Calculated properties

compound & system & functional & Ir-O distance (new bond in the first product) [Å] & Ir-O Mayer bond order (new bond in the first product) & Hirshfeld charge on the Ir in the first product [e] & H-O distance (new bond in the second product) [Å] & H-O Mayer bond order (new bond in the second product) \\
\hline
gas-phase protonolysis of the hfac ligand of Ir(hfac)(CO)2 by CH3OH, forming Ir(CH3O)(CO)2 and Hhfac & Hhfac: hexafluoroacetylacetone (enol), hfac: hexafluoroacetylacetonate & ωB97X-D3(BJ) & 1.88 & 0.92 & 0.15 & 0.99 & 0.88 \\